Simulation summary

bare a-InGaZnO4 surface, F atom (bonded to Mo, and to Ga of the surface) of intact adsorbed MoF6, at a coverage of 0.86/nm² / HSE06 ΔSCF on r2SCAN+rVV10 geometries (remark: not checked against measurements; one small patch, and a learned potential made the glass; partly dissociated, with a bond stretched by over 18%; a bond of the surface opens) / F 1s binding energy shift relative to F bonded to Mo in gas-phase MoF6 -1.85 eV
α-cristobalite SiO2(101) surface with 4.9 NH2/nm², band of the rock of CH3 bonded to C (mixed with the rock of CH2 bonded to C and N; the 4th highest in wavenumber of 4 such; 2 modes per cell) at the reacting site after the step N-H* + Hf(NEtMe)4 → N-Hf(NEtMe)3* + HNEtMe, cell covering 1.6 square nanometres / r2SCAN+rVV10 (remark: such values missed their lab check in r2SCAN+rVV10; one of several forms of this termination; the product may have lower forms) / lowest harmonic normal-mode frequency within the band 786 cm-1 / highest harmonic frequency in the band 796 cm-1 / harmonic wavenumber ν̃ probed by a surface-normal electric field 787 cm-1 / harmonic vibrational wavenumber for polarisation in the surface plane 794 cm-1